Calculated properties

Formula  Symmetry  Theory  Bulk modulus [GPa]  experiment
GaMgON  Pca21, no. 29  r2SCAN meta-GGA  154  -
Ni5SrP2  Immm, no. 71  r2SCAN meta-GGA  123  -
In2Rh2Mg7  Immm, no. 71  r2SCAN meta-GGA  60  -
cubic lithium iodide  -  r2SCAN+rVV10  23  bulk modulus 16.8 GPa (piston volume)
Ba3Au2  R-3c  r2SCAN meta-GGA  21  -
Cs2ZnO2  P21/c  r2SCAN meta-GGA  31  -
N2H8Cu3P4O12F4  P21/c, no. 14  r2SCAN+rVV10  42  -
PdGe2  Pnnm, no. 58  r2SCAN meta-GGA  113  -